| Crystal | Space group | System | Theory | Formation energy [eV] |
|---|---|---|---|---|
| Hf3TiS7Se | Cm | neutral S vacancy (site 6 of 7), 36-atom cell, from the pure elements | rVV10 | 3.13 |